Simulation summary

1. monoclinic Ga2PtRh (P21, monoclinic): r2SCAN (remark: the crystal is unstable) energy to give off solid Ga 0.54 eV per atom